| crystal | symmetry | case | method | mean outward shift of the defect site's first shell of neighbours [Å] | largest shift of a host atom [Å] |
|---|---|---|---|---|---|
| Mo2SSe2Te | P3m1 | neutral S vacancy, 24-atom cell | r2SCAN+D3(BJ) | -0.020 | 0.062 |